| Compound | Space group | Theory | min. optical phonon freq. at Γ (imag. as negative) [cm-1] | Total EPC strength λ | Electron mean free path (EMFP) at 300 K [nm] |
|---|---|---|---|---|---|
| WRh₂Cu | Pmmm, no. 47 | PBEsol | 114.3 | 0.366 | 8.450 |